Calculated properties

Within HSE12, intermetallic Fe<sub>4</sub>Pd<sub>5</sub>(100) (I4/mmm, No. 139) (8.0 Å slab) (remark: doubtful: it includes the strain energy of another functional's geometry) is found to have a surface energy of 1.6 J/m2.